We ran DFT-PBE on a (110) film of ScRu (around 9 Å in thickness) and found that its work function is 3.98 eV.
We ran DFT-PBE on a sheet of Al$_{4}$Ga$_{2}$TeSe$_{5}$ (remark: doubtful) and found that its electron affinity is 3.98 eV.
When Sc$_{2}$Y$_{2}$AlN$_{5}$ [R3m] is calculated with DFT-PBEsol, the lattice constant a is 3.232 Å and the lattice constant c is 39.28 Å.
We ran PBE+D3(BJ) on a (001)-oriented surface of ferruccite (NaBF$_{4}$) [Cmcm] (10.4 Å thick film) (remark: doubtful: it includes the strain energy of another functional's geometry) and found that its surface energy is 0.22 J/m².
We ran DFT-PBEsol on sulfur on the fluorine site (S$_{F}$) in rhombohedral GaF$_{3}$ (x_S = 4.17%) and found that its net spin moment of the cell is 1 μB and its largest spin moment on one atom is 0.476 μB.
We ran DFT-PBEsol on arsenic on the germanium site (As$_{Ge}$) (site 1 of 2) in ordered Ge$_{0.4}$Sn$_{0.6}$ [C2/m] (1 out of 12) and found that its density of states within about 0.4 eV of the Fermi level is 0.226 states/eV per atom.
When a (010)-oriented surface of OsSe$_{2}$ [Pnnm] (14.9 Å thick film) is calculated with DFT-PBEsol, the work function is 4.95 eV.
We ran DFT-PBEsol on a (100)-oriented surface of ordered Hf$_{0.5}$Ti$_{0.5}$Ge$_{0.5}$Si$_{1.5}$ [C2] (8.6 Å thick film) and found that its work function is 4.15 eV.